Calculated properties

compound, symmetry, case, method, lowest bright exciton energy (incl. any SOC shift) [eV]
Nd2ScInO6, "P31m, no. 157", gap: G0W0, "derived from HSE06, and from the Bethe-Salpeter equation (on r2SCAN's bands, from G0W0's gap), with any spin-orbit correction", 4.34